Computed values

formula  space group  case  functional  density of states within about 0.4 eV of the Fermi level [states/eV per atom]
WSiC₂  R3m, #160  -  HSE06 hybrid DFT  0.282
Hf₄C₂SbTe  P6̄m2, #187  B_C, site fraction 1/8  r2SCAN+SOC  0.340